MACE-MPA-0 (machine-learned potential) run on ScInAl2N4 [C2/m, monoclinic], Pb_Al defect, 1 out of 8 finished: substitution energy E_sub = 5.92 eV
PET-OMat-S (machine-learned potential) run on B1 yttrium nitride, As_N defect, 1 out of 27 finished: substitution energy E_sub = 3.07 eV
r2SCAN run on HfZrAsP [P6_3mc, hexagonal], Sb_P defect, 1 out of 8 finished: substitution energy E_sub = 2.69 eV
HSE06 run on CsCl-type PdAl, Ge_Al defect, 1 out of 16 (remark: doubtful: it includes the strain energy of another functional's geometry) finished: substitution energy E_sub = 1.53 eV
r2SCAN run on MgP4 (magnesium tetraphosphide) [P-1, triclinic], Te_P defect (4-fold site), 1 out of 24 finished: substitution energy E_sub = 1.33 eV
HSE06 run on ScAgGa [P31m, trigonal], Cu_Ag defect (next to 3 Ga and 6 Sc), 1 out of 9 finished: substitution energy E_sub = -0.19 eV
SevenNet-l3i5 (machine-learned potential) run on Cd5Se2Te3 [Cm, monoclinic], I_Se defect, 1 out of 6 finished: substitution energy E_sub = 0.07 eV
HSE06 run on Sr2PdZn5 [P21/m], Ni substituting for Zn (3-fold site), 1 in 20 finished: substitution energy E_sub = 0.70 eV
r2SCAN run on Sc6GaN7 [C2/m, monoclinic], C_N defect (site 4 of 4), 1 out of 21 finished: substitution energy E_sub = 4.21 eV
PET-OMat-S (machine-learned potential) run on Cu7GaSi2 [I4/mmm, tetragonal], Al_Ga defect, 1 out of 5 finished: substitution energy E_sub = -0.26 eV
TM run on PdNb2S6 [C2/m, monoclinic], Ti_Nb defect, 1 out of 6 (remark: doubtful: it includes the strain energy of another functional's geometry) finished: substitution energy E_sub = -0.07 eV
HSE06 run on Ca3Ag2Zn2P4 [P-3m1], La substituting for Ca (next to 3 Ag, 6 P and 3 Zn), 1 in 9 (remark: doubtful: it includes the strain energy of another functional's geometry) finished: substitution energy E_sub = -0.12 eV
HSE06 run on GaAl3P2Sb2 [Cm, monoclinic], Ge_P defect (next to 2 Al and 2 Ga), 1 out of 12 (remark: doubtful: it includes the strain energy of another functional's geometry) finished: substitution energy E_sub = 1.83 eV
r2SCAN run on hP12-tungsten diboride, S_B defect (site 3 of 3), 1 out of 32 finished: substitution energy E_sub = 3.16 eV
PBEsol run on Heusler TiCo2Al, Re_Ti defect, 1 out of 8 finished: substitution energy E_sub = 1.97 eV
mBEEF run on W3VS6Se2 [Imm2], As substituting for S (next to 3 W), 1 in 12 (remark: doubtful: it includes the strain energy of another functional's geometry) finished: substitution energy E_sub = 2.12 eV
r2SCAN run on stannite Ag2CdSnSe4, Bi_Se defect, 1 out of 20 finished: substitution energy E_sub = 1.62 eV
PBEsol run on MnAl12 [Im-3, cubic], Ga_Al defect, 1 out of 24 finished: substitution energy E_sub = 0.01 eV
TM run on MgB4 (magnesium tetraboride) [Pnma, orthorhombic], Ag_Mg defect, 1 out of 8 (remark: doubtful: it includes the strain energy of another functional's geometry) finished: substitution energy E_sub = 2.18 eV
r2SCAN run on Ba3ScZr2O9 [P-3m1, trigonal], Sr_Ba defect (site 2 of 2), 1 out of 6 finished: substitution energy E_sub = 0.25 eV
optPBE-vdW run on Ta6WMo5 [C2/m, monoclinic], vanadium replacing molybdenum (site 3 of 3), 1 out of 10 (remark: doubtful: it includes the strain energy of another functional's geometry) finished: substitution energy E_sub = 0.44 eV
PBEsol run on Ag6GeSO8 [I4_1/amd, tetragonal], Mo_Ag defect (5-fold site), 1 out of 12 (remark: doubtful) finished: substitution energy E_sub = 0.25 eV
PBEsol run on ScHfPt4In2 [P-6m2, hexagonal], W_Hf defect, 1 out of 4 finished: substitution energy E_sub = 3.34 eV
r2SCAN+D3(BJ) run on TaMo3Se8 [P-6m2, hexagonal], Te_Se defect (site 4 of 4), 1 out of 24 finished: substitution energy E_sub = 0.70 eV
HSE06 run on Co2AuSi4 [R-3m, rhombohedral], Ag_Au defect, 1 out of 4 (remark: doubtful: it includes the strain energy of another functional's geometry) finished: substitution energy E_sub = 0.52 eV
r2SCAN+SOC run on Pt6AuGa [P4/mmm, tetragonal], Ag_Au defect, 1 out of 4 (remark: doubtful: it includes the strain energy of another functional's geometry) finished: substitution energy E_sub = -0.11 eV
rVV10 run on alpha-As2Te3 [C2/m], Cd substituting for Te (site 3 of 3), 1 in 18 finished: substitution energy E_sub = 0.56 eV
PBEsol run on Fe3Pt4Ni [Pmma], Mn substituting for Fe (site 2 of 3), 1 in 12 finished: substitution energy E_sub = -0.04 eV
SevenNet-0 (machine-learned potential) run on D024 TiPt3 [P63/mmc], Hf substituting for Ti (site 2 of 2), 1 in 8 finished: substitution energy E_sub = -0.85 eV
PBEsol run on Mo2SSe2Te, Sb substituting for Se (site 2 of 2) in a sheet, 1 in 12 finished: substitution energy E_sub = 1.92 eV
r2SCAN+D3(BJ) run on Nb2W2S5Te3 [Pm], V substituting for Nb (4-fold site), 1 in 4 finished: substitution energy E_sub = 0.34 eV
vdW-DF2 run on Sr3Fe3Si2SbO14 [P321, trigonal], Zn_Fe defect, 1 out of 6 (remark: not the ground state; doubtful: it includes the strain energy of another functional's geometry) finished: substitution energy E_sub = 0.69 eV